CuC4NH3I in P-1, sheet, 1 layer
functional: rev-vdW-DF2
energy of formation: 0.0 eV/atom